{"compound": "clean silicon (001) 2×1 surface under an equibiaxial in-plane strain of −3.0%", "system": "reaction Si2H6(g) → Si2H5* + H* (dissociative adsorption) at the two atoms of one dimer (bare Si and bare Si), 2.22 nm² cell", "method": "rev-vdW-DF2//r2SCAN+rVV10", "remark": "r2SCAN+rVV10 missed its lab check on barriers", "activation barrier relative to the adsorbed state [eV]": 0.28, "TS energy vs. separated reactants [eV]": -0.32, "reverse activation barrier Ea(rev) [eV]": 1.97, "effective energy barrier (largest climb from any state to any later state on the path) [eV]": 0.28}
{"compound": "β-Ga2O3", "space_group": "C2/m", "system": "vacancy of O, on the O site with 3 Ga neighbours at a mean 1.91 Å, net spin 1 μB at charge +1 and 0 μB at charge 0, in a metastable form at charge 0", "method": "hybrid DFT (HSE06)", "remark": "one charge is never the lowest (negative U); the host also self-traps holes; such barriers missed their lab check, and real ones can be far lower", "classical hole capture barrier at charge 0 from the configuration coordinate diagram [eV]": 0.42, "Marcus-theory energy barrier to hole capture, initial charge 0 [eV]": 0.43}
{"compound": "fluorinated monoclinic HfO2(-111) surface (18.3 F/nm²)", "system": "surface Hf atom (bonded to 4 F and O, and to 2 N of the adsorbate; 0.1 Å below the adsorbate-free surface's top heavy atom) beside intact adsorbed SiMe2(NMe2)2, coverage 0.76 per nm²", "method": "PBEsol ΔSCF on r2SCAN+rVV10 geometries", "remark": "its lab check passed, but had no case like this; the surface is metastable, as it has a lower form; a bond of the surface opens; less sure for a transition metal in a compound", "Hf 4f7/2 core-level shift with respect to the substrate line [eV]": 1.10}
{"compound": "clean TiN(100)", "system": "MoO2Cl2 adsorbed on a full inhibitor layer of 1-hexyne (bound by BuCCH → C6H9* + ½ H2; 5.6 per nm²), less one molecule per cell,, 1.78 nm² cell, gas at 10 Pa", "method": "transition-state theory on rev-vdW-DF2//r2SCAN+rVV10", "remark": "not checked against measurements; it binds more strongly between the inhibitors; with estimated vibrations", "base-10 logarithm of the equilibrium fractional coverage of the intact adsorbate at 400 °C, without reactions": -9.2}
{"compound": "clean Mo(110)", "system": "S atom (bonded to 2 H, and to 2 Mo of the surface) of intact adsorbed H2S, coverage 0.89 per nm²", "method": "r2SCAN+rVV10", "remark": "at best metastable, as a reacted form is lower", "d(S–H) [Å]": 1.36, "S(adsorbate)-Mo(surface) bond distance [Å]": 2.45, "perpendicular height above the outermost heavy atom of the adsorbate-free substrate [Å]": 2.1}
{"compound": "hexagonal Ti2AlC", "space_group": "P63/mmc", "system": "diffusion of interstitial silver", "method": "optB86b-vdW on r2SCAN geometries", "remark": "not checked against measurements", "barrier to migration parallel to the (001) plane [eV]": 0.26, "upper bound on the 3D migration barrier [eV]": 7.84, "dissolution energy of Ag at the rate-limiting saddle point (reference: bulk silver) [eV]": 1.44}
{"compound": "TiC(100)-supported Cu_6 cluster (bare support)", "system": "lowest heaped or upright form", "method": "r2SCAN+rVV10", "shortest intracluster Cu–Cu distance [Å]": 2.35, "d_min to surface C [Å]": 1.91, "cluster charge by Bader (QTAIM) partitioning [e]": 0.31, "ms of the cluster (Hirshfeld, net) [μ_B]": 0.0, "adhesion energy of the cluster to the support, without cluster relaxation energy (positive = attractive) [eV]": 9.66}
{"compound": "2H-WSe2", "space_group": "P63/mmc", "system": "interstitial Ag, with the pure elements as reservoirs", "method": "r2SCAN+rVV10 with HSE06 band edges", "remark": "a lower state may be missing; not checked against measurements", "defect formation energy E^f for a mid-gap Fermi level [eV]": 2.12, "q minimizing the formation energy E_f(q) at EF = Eg/2 above the VBM [e]": 1}
{"compound": "rhombohedral LiMo6S8", "space_group": "R-3", "system": "r2SCAN structure", "method": "r2SCAN+SOC", "specific Sharvin conductance, (0001) plane [×10¹⁵ S/m²]": 0.240, "specific Sharvin conductance, (10-10) plane [×10¹⁵ S/m²]": 0.200, "specific Sharvin conductance, (11-20) plane [×10¹⁵ S/m²]": 0.199, "specific Sharvin conductance, (10-11) plane [×10¹⁵ S/m²]": 0.210}
{"compound": "cubic gallium monoarsenide (GaAs)", "space_group": "F-43m", "system": "intrinsic stacking fault (ISF) on (111), under 2% compressive biaxial strain in the plane", "method": "HSE06 on r2SCAN geometries", "remark": "not checked against measurements", "planar fault energy [mJ/m²]": 33.4}
{"compound": "elementary step CH3CHCH* + * → CH3CCH* + H* on Co(0001)", "method": "optB88-vdW//rev-vdW-DF2", "remark": "not checked against measurements", "reaction energy relative to isolated adsorbed species, without coadsorbate interactions [eV]": -0.65}
{"compound": "amorphous In-Ga-O with In:Ga = 1:1", "system": "O atom (bonded to 3 In and 1 Ga; 2.87 Å from the defect) at interstitial H (charge -1; as a hydroxyl; nearest metals Ga at 2.4 Å, Ga at 2.5 Å, Ga at 2.5 Å, Ga at 2.8 Å and In at 2.9 Å)", "method": "LAK on r2SCAN geometries", "remark": "such values missed their lab check; a learned potential made the glass; it may ionize in a larger cell; metals trap two of the electrons, and in HSE06 such forms are almost never as stable as charge +1; includes a lasting rearrangement of the glass", "¹⁷O quadrupole coupling C_Q (eQV_zz/h) [MHz]": -2.70}
{"compound": "tetragonal zirconium trialuminide (Al3Zr)", "space_group": "I4/mmm", "system": "interstitial oxygen atom, D023 structure", "method": "r2SCAN + defect scattering theory", "remark": "not checked against measurements", "direction-averaged residual resistivity per atomic percent in the dilute limit [μΩ cm per at.%]": 36.9, "residual resistivity increase per at.% of defects along [100], dilute limit [μΩ cm per at.%]": 29.2, "c-axis residual resistivity per atomic percent in the dilute limit [μΩ cm per at.%]": 52.4}
{"compound": "germanium (Ge)", "system": "vacancy paired with an interstitial hydrogen atom, at the measured lattice, charge -3, atom: Ge with 4 Ge at 2.49 to 3.18 Å, 2.0 Å from the defect", "method": "HSE06 ΔSCF on r2SCAN geometries", "remark": "such values missed their lab check; one k-point can split like atoms by about 0.3 eV", "Ge 2p core-level binding energy shift from the defect-free crystal [eV]": -1.26}
{"compound": "SiHOC(CH3)(CHC(CH3)(O)) adsorbed on Sc/Si-terminated ScSi(010) (axes c < a < b)", "method": "rev-vdW-DF2", "remark": "the program warned about an electronic state", "maximum C-O bond length within the adsorbate [Å]": 1.44, "adsorbate O–Si bond length [Å]": 1.79, "adsorbate Si–H bond length [Å]": 1.58}
{"compound": "Ir(111) with one fcc-bound O atom per four top-layer Ir atoms (2×2 periodicity)", "system": "Al atom (in AlCl2; bonded to 2 Cl, and to O and Ir of the surface) of reacted AlMeCl2 (split into AlCl2 (on Ir and O) and CH3 (on O)), coverage 0.98 per nm²", "method": "r2SCAN ΔSCF on r2SCAN+rVV10 geometries", "remark": "not checked against measurements; other products may be lower", "core-level Al 2p3/2 binding-energy shift (relative to Al bonded to C and 2 Cl in gaseous AlMeCl2, after adding the adsorbate-free surface's work function) [eV]": -2.55, "initial-state part of the Al 2p3/2 shift (relative to Al bonded to C and 2 Cl in gaseous AlMeCl2, after adding the adsorbate-free surface's work function) [eV]": 0.20, "final-state (screening) part of the Al 2p3/2 shift (relative to Al bonded to C and 2 Cl in gaseous AlMeCl2, after adding the adsorbate-free surface's work function) [eV]": -2.75}
{"compound": "amorphous InGaZnO4", "system": "In atom (bonded to 5 O; to 6 O without the defect; 2.41 Å from the defect) at interstitial H (charge -1; as a hydroxyl; nearest metals Ga at 2.3 Å, In at 2.4 Å, Ga at 2.4 Å, Ga at 2.6 Å and In at 3.0 Å)", "method": "DFT (r2SCAN)", "remark": "such values missed their lab check, which had only other elements; a learned potential made the glass; metals trap two of the electrons, and in HSE06 such forms are almost never as stable as charge +1; includes a lasting rearrangement of the glass", "¹¹⁵In NQCC (C_Q) [MHz]": 172, "asymmetry parameter of the nuclear quadrupole interaction": 0.61}
{"compound": "CHNH(a) → HCN(a) + H(a) on IrAl(110)-Al/Ir", "method": "optB88-vdW//rev-vdW-DF2", "remark": "not checked against measurements", "reaction energy relative to isolated adsorbed species, without coadsorbate interactions [eV]": 0.33}
{"compound": "interstitial N at the Σ7 (321)[-111] symmetric tilt grain boundary in CsCl-type NiAl", "system": "most stable site, one solute atom per 0.92 nm²", "method": "DFT (r2SCAN)", "smallest N-Al spacing around the N solute [Å]": 1.94, "smallest N-Ni spacing around the N solute [Å]": 1.98, "Bader charge of the nitrogen solute [e]": -2.31, "volume of the Voronoi polyhedron around the N solute [Å3]": 8.1}
{"compound": "layered hexagonal (held flat) AlN with Ge on 6.25% of the cation sites and compensating vacancies on 2.08% of the cation sites", "system": "stress-free, one quasi-random Al44Ge3N48 cell", "method": "r2SCAN+rVV10", "remark": "not checked against measurements", "lattice constant a [Å]": 3.289, "unit-cell edge c [Å]": 4.161}
{"compound": "α-cristobalite SiO2(101) at a coverage of 4.9 Cl nm⁻²", "system": "reaction Cl* + SiMe3(NMe2) → NMe2* + SiMe3Cl (SiMe3(NMe2) = (dimethylamino)trimethylsilane), 1.63 nm² cell, gas at 10 Pa", "method": "transition-state theory on r2SCAN+rVV10", "remark": "this method missed its lab check on sticking probabilities", "Arrhenius activation energy of the reaction from the adsorbed state at 250 °C [eV]": 1.65, "log10(ν / s⁻¹) of the reaction out of the adsorbed state at 250 °C": 9.2, "lg(k/s⁻¹) for the reaction starting from the adsorbed state, 250 °C": -6.7, "base-10 logarithm of the reverse rate coefficient in s⁻¹ at 250 °C": -7.9, "log10 of the reaction probability per surface collision at 250 °C": -20.4}
{"compound": "P21/c monoclinic ZrO2 with 3.12% La and 3.12% Ga cation-site substitution and 1.56% compensating O-site vacancies", "system": "stress-free, one quasi-random Zr30LaGaO63 cell", "method": "r2SCAN+rVV10", "CN_eff(O)": 3.4, "mean bond distance of O to its bonded neighbours [Å]": 2.138}
{"compound": "reaction Ru(Me-amd)2(CO)2* + O* → Ru(Me-amd)2(CO)* + CO2* on Ru(10-15)", "system": "Me-amd: N,N'-dimethylacetamidinate", "method": "harmonic transition-state theory on RPBE//rev-vdW-DF2", "remark": "only an estimate, as no saddle converged", "log10 of the forward reaction rate per site in s⁻¹ at unit coverages and 200 °C": -8.6, "log10 of the forward reaction rate per site in s⁻¹ at unit coverages and 300 °C": -4.6, "log10 of the forward reaction rate per site in s⁻¹ at unit coverages and 400 °C": -1.8, "log10(k_rev/s⁻¹) at 300 °C, per site at unit coverages": -7.6}
{"compound": "an isolated pair of neutral As and Sr atoms", "system": "lowest electronic state found, spin-unrestricted", "method": "scalar-relativistic r2SCAN", "net number of unpaired electrons at 1.4 Å": 1, "net number of unpaired electrons at 1.5 Å": 1, "net number of unpaired electrons at 1.6 Å": 1, "net number of unpaired electrons at 1.8 Å": 1, "net number of unpaired electrons at 2 Å": 1, "net number of unpaired electrons at 2.2 Å": 1}
{"compound": "cubic carbon (C)", "space_group": "Fd-3m", "system": "under a constant hydrostatic tension of 2 GPa, in shear on (111) along [11-2], other stresses relaxed, stress and strain counted from the hydrostatic state", "method": "RPBE", "remark": "not checked against measurements", "ideal shear strength (ISS) taken as the first peak in true stress [GPa]": 88.3, "shear strain (engineering) at peak stress [%]": 30.2}
{"compound": "isolated neutral P–S atom pair", "system": "lowest electronic state found, the interaction energy over the bare nuclei's repulsion", "method": "scalar-relativistic r2SCAN", "remark": "not checked against measurements", "screening function at an interatomic distance of 0.9 Å": 0.0262, "screening function at an interatomic distance of 1 Å": 0.0193, "screening function at an interatomic distance of 1.1 Å": 0.0134, "screening function at an interatomic distance of 1.2 Å": 0.00856, "screening function at an interatomic distance of 1.3 Å": 0.00486, "screening function at an interatomic distance of 1.4 Å": 0.00217}
{"compound": "a free-standing (-111) film of 6 cation layers cut from monoclinic (P21/c) ZrO2", "system": "bare, doped with 1 Si for Zr per 44 Å² cell, dopants in the outermost cation layer", "method": "LDA on r2SCAN+rVV10 geometries", "remark": "the same calculation in r2SCAN+rVV10 missed its lab check", "E_seg (vs. middle of the slab, negative = favorable) [eV per Si]": -1.158}
{"compound": "amorphous Al2O3 with 7.2×10¹⁴ OH/cm²", "system": "diethylzinc adsorbed, 1.11 nm² cell", "method": "r2SCAN+rVV10", "remark": "not checked against measurements; one patch of a glass that a learned potential made; the slab has a lower form", "molecular adsorption energy, E(surface + molecule) − E(surface) − E(molecule) [eV]": -1.12}
{"compound": "amorphous phase of In-Ga-Zn-O with 1:1:2 cation stoichiometry", "system": "O atom (bonded to 2 In, 1 Ga and 1 Zn; 3.67 Å from the defect) at interstitial H (charge +1; as a hydroxyl; nearest metals Ga at 2.4 Å, Ga at 2.6 Å, In at 2.8 Å, Zn at 3.1 Å and In at 3.3 Å)", "method": "LAK on r2SCAN geometries", "remark": "such values missed their lab check; a learned potential made the glass", "¹⁷O quadrupole coupling C_Q (eQV_zz/h) [MHz]": -2.04}
{"compound": "N_O defect in a-In-Ga-Zn-O with a cation ratio of In:Ga:Zn = 4:1:1", "system": "at an O site originally bonded to In at 2.04 Å, In at 2.09 Å, In at 2.12 Å", "method": "DFT (r2SCAN)", "remark": "a learned potential made the glass; not checked against measurements, and a related check on crystals missed; a single hole may be bound too weakly; one site in one model", "donor ionization energy (1+/0) [eV]": 0.40, "(0/1-) thermodynamic transition level below the conduction band edge [eV]": -0.04, "(1+/0) thermodynamic transition level above the valence band edge [eV]": 0.86, "acceptor ionization energy (0/1-) [eV]": 1.30}
{"compound": "HfNF adsorbed on the Hf/N-terminated HfN(100) surface", "method": "RPBE//rev-vdW-DF2", "remark": "the same calculation in rev-vdW-DF2 missed its lab check", "formation energy relative to Hf(s), HF(g), NH3(g) and H2(g) [eV]": -1.78}
{"compound": "first transition state in the aqueous cleavage of the Si-H bond of Si(GeH3)2(SiH3)-H (a cluster model of SiGe) by water", "system": "3 further explicit waters, in pure water, associative path; at this point: Si-O forms and 2 H transfers", "method": "B3LYP-D4/C-PCM", "Si–H distance to the leaving group [Å]": 1.491, "magnitude of the unstable-mode frequency [cm-1]": 399, "forming Si–O bond distance [Å]": 1.860, "attack angle relative to the bond to the leaving group [°]": 92}